DFT results

Crystal; Case; Theory; Remark; Result
interstitial H near the Si(001)/Si4O5N2 interface; host a-Si4O5N2, depth from interface 1: 0.5 Å, bonded neighbors: 1 Si at q = +1, 1 Si at q = -1; HISS; "one site in one model; a metastable level in HSE06; includes a wider rearrangement of the stack; a lower state of another sort isn't counted; the H stays a proton, with its electrons on the stack's own atoms; not converged with the cell's size; the same calculation in HSE06 missed its lab check"; "(+1/0) charge transition level above the Si VBM 1.39 eV; (0/-1) charge transition level above the Si VBM 0.14 eV"
nitrogen vacancy (V_N) in the vicinity of the Si3N4/Si(111) interface; 3.6 Å from interface 2 in a-Si3N4, coordinated by 3 Si; HISS; "one site in one model; one charge is only metastable; the glass itself may hold the carrier; includes a wider rearrangement of the stack; the carrier is trapped on other atoms nearby; its rebonding leaves an atom further out short of a bond; not converged with the cell's size; the same calculation in HSE06 missed its lab check"; "(+2/+1) charge transition level above the Si VBM -0.01 eV; (+1/0) charge transition level above the Si VBM 1.64 eV"
Si dangling-bond defect with one Si–O and two Si–Si back bonds near the interface of the HfO2/nitrided SiO2 bilayer on (001)-oriented Si; d = 0.4 Å into Si, interface 4: lower Si(001)/SiO2; r²SCAN; "one site in one model; one charge is only metastable; the same calculation in HSE06 failed its lab check"; "(+1/0) charge transition level above the Si VBM -0.03 eV; (0/-1) charge transition level above the Si VBM 0.84 eV"
O-vacancy center plus extra H in the near-interface region of the HfO2/Si(001) structure; 0.3 Å into the amorphous HfO2 from interface 1, the upper (001) face of Si against HfO2; HSE06; "one site in one model; a metastable level; the passivant doesn't stay bonded at the defect; the defect moves or rebonds away from this site; its depth differs with its charge; this method missed its lab check"; (+2/+1) charge transition level above the Si VBM 0.37 eV
regular Si-Si bond plus added fluorine in the near-interface region of SiO2-covered Si(001) (model 3); Si side of interface 1, d = 1.6 Å; TASK; "one site in one model; one charge is only metastable; the passivant doesn't stay bonded at the defect; the defect moves or rebonds away from this site; the same calculation in HSE06 missed its lab check"; (+1/0) charge transition level above the Si VBM -0.17 eV
H interstitial near the interfaces of a ZrO2/SiO2/Si(001) gate stack; 6.5 Å into the Si from interface 1, the upper (001) face of Si against SiO2, bonded to 2 Si at charge +1, bonded to 1 Si at charge -1; r²SCAN; "one site in one model; a metastable level in HSE06; its depth differs with its charge; the same calculation in HSE06 missed its lab check"; (+1/0) charge transition level above the Si VBM 0.60 eV
an O vacancy near the interface of Hf0.5Zr0.5O2/SiO2 on Si(001); 0.9 Å into the amorphous Hf0.5Zr0.5O2 from interface 3, the second interface of SiO2 with Hf0.5Zr0.5O2, at a site bonded to 1 Si + 2 Zr; HISS; "one site in one model; one charge is only metastable; the glass itself may hold the carrier; includes a wider rearrangement of the stack; not converged with the cell's size; a lower structure may be missing; the same calculation in HSE06 missed its lab check"; (+2/+1) charge transition level above the Si VBM 1.80 eV
V_Si near the fully strained Si0.5Ge0.5/Si(001) heterointerface; 3.4 Å into the Si from interface 1, at a site bonded to 4 Si; HSE06; "one site in one model; one charge is only metastable; this method missed its lab check"; "(+1/0) charge transition level above the Si VBM 0.20 eV; EC − Et (+1/0, Si) 0.93 eV"
Ge vacancy near the pseudomorphic Si0.75Ge0.25/Si(001) interface; 2.1 Å deep in Si0.75Ge0.25, measured from interface 1, 4-fold coordinated by Si; HSE06; "one site in one model; a nearby site is lower; a lower state of another sort isn't counted; this method missed its lab check"; "(-1/-2) charge transition level above the Si VBM 0.78 eV; EC − Et (-1/-2, Si) 0.35 eV"
oxygen vacancy (V_O) in the vicinity of the Al2O3/Si(001) interface; depth 3.8 Å in a-Al2O3 from interface 2, the lower face of Si(001), with 3 Al nearest neighbours; HISS; "one site in one model; includes a wider rearrangement of the stack; not converged with the cell's size; an unsure charge correction; a lower structure may be missing; the same calculation in HSE06 missed its lab check"; (+2/0) charge transition level above the Si VBM 0.59 eV
oxygen vacancy (V_O) in the vicinity of the Si2N2O/Si(001) interface; 1.8 Å from interface 2 in a-Si2N2O, coordinated by 2 Si; TASK; "one site in one model; one charge is only metastable; a lower state of another sort isn't counted; the same calculation in HSE06 missed its lab check"; (+2/+1) charge transition level above the Si VBM -0.36 eV